{"formula": "LuY2C6", "sg": "I4/mmm", "xc": "GGA-PBE", "computed band gap [eV]": 0.0}
{"formula": "L-SbOF", "sg": "Pnma", "xc": "HSE", "computed band gap [eV]": 4.2}
{"formula": "LiMgGa", "sg": "P-3m1", "xc": "r²SCAN", "computed band gap [eV]": 0.0}
{"formula": "Rb2Cd2O3", "sg": "P21/c", "xc": "HSE", "computed band gap [eV]": 1.9}
{"formula": "NiGeSe", "sg": "P213", "xc": "HSE", "computed band gap [eV]": 0.0}
{"formula": "CsTl(NO3)2", "sg": "R3m", "xc": "DD-r2SCANH with spin-orbit coupling", "computed band gap [eV]": 6.9}
{"formula": "Na4CuAuSb2", "sg": "C2/m", "xc": "DD-r2SCANH with spin-orbit coupling", "computed band gap [eV]": 0.8}
{"formula": "KZn(SO4)F", "sg": "P4/n", "xc": "r²SCAN", "computed band gap [eV]": 5.3}
{"formula": "ScCuSn", "sg": "P63mc", "xc": "r²SCAN", "computed band gap [eV]": 0.0}
{"formula": "Tl2SnBr2F4", "sg": "C2/m", "xc": "HSE", "computed band gap [eV]": 4.5}
{"formula": "Ba2TiPoO6", "sg": "Fm-3m", "xc": "HSE", "computed band gap [eV]": 3.4}
{"formula": "SrTeO4", "sg": "P2/c", "xc": "HSE", "computed band gap [eV]": 3.9}
{"formula": "B2AsP", "sg": "R3m", "xc": "r²SCAN", "computed band gap [eV]": 1.3}
{"formula": "PtSe2", "sg": "R-3m", "xc": "HSE", "computed band gap [eV]": 1.2, "lab value": "PtSe2 (1T, P-3m1): band gap = 0.62 eV (film, bilayer, scanning tunneling spectroscopy)"}
{"formula": "Bi4Ga2Se9", "sg": "C2/m", "xc": "HSE", "computed band gap [eV]": 1.6}
{"formula": "B3AsSe3S3", "sg": "Pa-3", "xc": "HSE", "computed band gap [eV]": 3.2}
{"formula": "CsAuTe", "sg": "Pmma", "xc": "HSE", "computed band gap [eV]": 1.8}
{"formula": "LiIrO3", "sg": "Pmma", "xc": "r²SCAN", "computed band gap [eV]": 0.0}
{"formula": "Y2OS2", "sg": "P21/c", "xc": "r²SCAN", "computed band gap [eV]": 3.0}
{"formula": "Ta2Ru3RhB4", "sg": "P1", "xc": "r²SCAN", "computed band gap [eV]": 0.0}
{"formula": "cubic CsSnBr3", "xc": "HSE", "computed band gap [eV]": 0.7}
{"formula": "cubic AlAs", "xc": "GW (G0W0@r2SCAN)", "computed band gap [eV]": 2.5, "lab value": "band gap = 2.16 eV (approximate)"}
{"formula": "NbFeAs", "sg": "F-43m", "xc": "HSE", "computed band gap [eV]": 1.4}
{"formula": "Hg6(PF6)Te4F3", "sg": "P3m1", "xc": "r²SCAN", "computed band gap [eV]": 2.4}